Calculated properties

| Crystal | Symmetry | System | Functional | Result |
|---|---|---|---|---|
| HfZr3O8 | Pmm2 | - | PET-MAD-S 1.6 (machine-learned potential) | mean atomic volume 11.3 Å³/atom |
| monoclinic Nb1 O8 Ta1 Y2 | C2 | - | GGA-PBEsol | hole effective mass mh* harmonically averaged over directions 1.799 m_e; G_VRH 72.90 GPa; VRH Young's modulus 189.8 GPa; VRH Poisson's ratio 0.302; speed of sound (longitudinal, polycrystalline) 6.218 km/s |
| Ge3Si3C2 | P3m1 | - | PET-OMAD-S (machine-learned potential) | mean atomic volume 17.3 Å³/atom |
| hexagonal H₂CdO₂ | - | - | GW (G0W0 from PBE) | calculated Eg (direct) 3.764 eV |
| Mg3ZnO4 | Pm-3m | +2.4% uniaxial strain along [111], other dimensions held | GW (G0W0 from PBE) | calculated E_gap 4.26 eV |
| tetragonal Au2 Hg1 Si1 Te4 | I4̄2m | - | WC | mean atomic volume 31.1 Å³/atom |
| B4N3As | P-6m2 | - | HSE | calculated Eg (direct) 0.436 eV |
| trigonal Ga3 In1 S1 Se3 | P3m1 | (0001) biaxial strain, ε = +1% | r²SCAN+D3(BJ) | electron effective mass 0.17 m_e |